[r2SCAN] low-density a-InGaZnO4 (ρ = 5.24 g/cm³), H atom (neighbours In at 1.86 Å (which has 4 O), In at 1.94 Å (5 O); nearest O at 2.71 and 2.79 Å) at an O vacancy holding one H (charge +1; as H on metal; the missing O was bonded to 2 In and 1 Zn; nearest metals In at 2.0 Å, In at 2.1 Å, Zn at 2.2 Å, Zn at 3.1 Å and Ga at 3.2 Å) (remark: such values missed their lab check, which had only other elements; a learned potential made the glass): ²H quadrupole coupling constant C_Q = 0.067 MHz, EFG asymmetry parameter η = 0.05